Sr2RuTiO6 (P4/mmm), -0.8% biaxial strain parallel to (001) by MACE-MPA-0 (machine-learned potential) => volume 12 Å³/atom
ordered Ga0.2Al0.8N (Imm2) by r2SCAN+D3(BJ) (remark: doubtful: it includes the strain energy of another functional's geometry) => formation energy -1.4 eV/atom
Cd5MgS5Se (P31m) by GGA-PBEsol (remark: without LO-TO splitting) => highest zone-center phonon frequency 328 cm-1
Ag3PS3 (R3c) by r2SCAN meta-GGA => mean electron effective mass 0.47 m_e